First-principles data

V2CSi (Pmn2_1, No. 31), in the Mo2CSi lattice by r²SCAN => ⟨d_NN⟩ 2.163 Å, average first-shell bond length around the V site 2.044 Å
B19 TiPd (Pmma, No. 51) by PET-OMat-S (machine-learned potential) => ΔH_f -0.5 eV/atom
Hf4AuGeC2 (P-6m2, No. 187) by GGA-PBEsol (remark: doubtful: the average over energy may be far from the value at the Fermi level itself, and can even change the other way) => density of states within about 0.2 eV of the Fermi energy 0.452 states/eV per atom
AgHg2LuSe2S2 (Cm, No. 8) by PET-MAD-S 1.6 (machine-learned potential) => cell volume per atom 27 Å³/atom